According to DSH, C3ClN [P2_1/m, monoclinic] has a calculated smallest direct gap of 7.042 eV.
According to PET-MAD-S 1.6 (machine-learned potential), SrMgSi [Pnma, orthorhombic] (ε = +2% along [100], all other strain components zero) has an energy relative to the unstrained cell of 3.132 meV/atom and a uniaxial stress, positive in tension of 1.939 GPa.
According to N12, V3Al2C2N3 [R3m, rhombohedral] (at the lattice parameters of V3Cr2C2N3) has a density of states within about 0.2 eV of the Fermi level of 0.428 states/eV per atom.
At the PET-OMAD-S (machine-learned potential) level, Ta3NbW2C3 [P3m1] (P3m1 order with 12% unlike pairs) shows a shear modulus (Hill average) of 106.8 GPa, a Young's modulus (Hill average) of 280.3 GPa, an elastic constant C11 of 427.3 GPa, an elastic constant C12 of 137.9 GPa, an elastic constant C13 of 168.6 GPa and an elastic constant C33 of 436.8 GPa.